| formula | space group | method | direct absorption onset at α = 1 μm⁻¹ [eV] | calculated absorption onset energy minus bandgap [eV] | direct absorption onset at α = 10 μm⁻¹ [eV] | direct-transition absorption coefficient α(589 nm) [per μm] | ideal solar cell efficiency for a 0.5 μm thick absorber with direct absorption only [%] |
|---|---|---|---|---|---|---|---|
| PbGa<sub>2</sub>Cl<sub>2</sub>F<sub>6</sub> | P-3m1 | r2SCAN shifted to the HSE06 gap + SOC | 5.86 | 0.06 | 6.14 | 0.00 | 0.0 |
| C<sub>10</sub>H<sub>14</sub>Cl<sub>2</sub>F<sub>5</sub>N<sub>3</sub>Ti | C2/c | r2SCAN+rVV10 shifted to the HSE06 gap | 4.10 | 0.84 | 4.12 | 0.00 | 0.1 |